First-principles data

Crystal; System; Functional; Remark; Result
amorphous indium gallium zinc oxide with an atomic ratio of In:Ga:Zn = 5:1:6; "O vacancy holding one H (charge 0; as H on metal; the missing O was bonded to 2 In and 2 Zn; nearest metals In at 1.7 Å, In at 2.1 Å, Zn at 2.5 Å, Zn at 2.7 Å and Zn at 2.9 Å)"; hybrid DFT (HSE06); "not checked against measurements; a learned potential made the glass; it may ionize in a larger cell"; E_q − ½(E_(q−1) + E_(q+1)) (> 0: charge state q never stable) 1.08 eV
amorphous oxide of Ga and Zn in the atomic ratio 1:2; "interstitial H (charge 0; as H on metal; nearest metals Zn at 1.8 Å, Zn at 1.8 Å, Zn at 2.0 Å, Zn at 2.6 Å and Ga at 2.8 Å)"; hybrid DFT (HSE06); "not checked against measurements; a learned potential made the glass; the structure isn't a minimum in HSE06"; E(q) − ½[E(q−1) + E(q+1)], positive when this form is never stable, hydride only at -1 2.23 eV
amorphous indium gallium zinc oxide with an atomic ratio of In:Ga:Zn = 4:1:1; "interstitial H (charge 0; as H on metal; nearest metals Zn at 2.0 Å, In at 2.2 Å, Zn at 2.6 Å, In at 2.8 Å and In at 3.1 Å)"; hybrid DFT (HSE06); "not checked against measurements; a learned potential made the glass; the structure isn't a minimum in HSE06"; E(q) − ½[E(q−1) + E(q+1)], positive when this form is never stable, hydride only at -1 2.29 eV
amorphous oxide of In and Zn in the atomic ratio 1:5; "interstitial H (charge 0; as H on metal; nearest metals Zn at 1.7 Å, Zn at 1.7 Å, In at 2.8 Å, Zn at 3.0 Å and In at 3.0 Å)"; hybrid DFT (HSE06); "not checked against measurements; a learned potential made the glass; the structure isn't a minimum in HSE06"; E(q) − ½[E(q−1) + E(q+1)], positive when this form is never stable, hydride only at -1 2.94 eV